Computed values

Within PW91, monoclinic SnHf2SiO8 (space group Pc) (SL with (m, n) = (2, 2)) is found to have a hole mass (harmonic mean over directions) of 2.081 m_e.
monoclinic Sn2ZnMgSe4 (space group Pm) (SL with (m, n) = (1, 1)) was studied in PBE, where its hole mass (harmonic mean over directions) equals 0.499 m_e.
Within LDA, trigonal ZnCdS2 (space group P3m1) is found to have a hole mass (harmonic mean over directions) of 0.351 m_e.
Within LDA, K2PtSeS (space group Pmmn) (2 + 2 superlattice) is found to have a hole mass (harmonic mean over directions) of 1.354 m_e.
CuAu-I AlGaAs2 was studied in PBEsol, where its hole mass (harmonic mean over directions) equals 0.150 m_e.
Within rev-vdW-DF2, orthorhombic PbSnS2 (space group Pmn21) (SL with (m, n) = (2, 2)) is found to have a hole mass (harmonic mean over directions) of 0.366 m_e.
monoclinic MgSiS3 (space group Cc) was studied in PBEsol (remark: doubtful), where its hole mass (harmonic mean over directions) equals 1.739 m_e.
tetragonal ZnPbO2 (space group P4mm) was studied in rev-vdW-DF2 (remark: doubtful), where its hole mass (harmonic mean over directions) equals 0.870 m_e.
Within r2SCAN, CsSnClI2 (space group Pmmm) is found to have a hole mass (harmonic mean over directions) of 0.340 m_e.
orthorhombic AlGaIn2P4 (space group Pmm2) was studied in PBE+D3, where its hole mass (harmonic mean over directions) equals 0.221 m_e.
TaN (space group I41md) was studied in PBEsol, where its hole mass (harmonic mean over directions) equals 0.173 m_e.
hexagonal gadolinium oxide (space group P-3m1) was studied in PBE, where its hole mass (harmonic mean over directions) equals 1.036 m_e and its largest spin moment on one atom equals 6.775 μB.
Within PBE, zinc blende aluminum antimonide is found to have a hole mass (harmonic mean over directions) of 0.163 m_e. As measured, it has a hole mass of 0.4 m_e (zincblende, 300 K).
M'-yttrium tantalate was studied in RPBE, where its hole mass (harmonic mean over directions) equals 1.944 m_e.
Sn2SeS3 (space group C2) was studied in GLLB-SC, where its hole mass (harmonic mean over directions) equals 0.731 m_e.
Within r2SCAN, rhombohedral Cd2Cs2Br3Cl3 (space group R-3m) (SL with (m, n) = (1, 1)) is found to have a hole mass (harmonic mean over directions) of 0.716 m_e.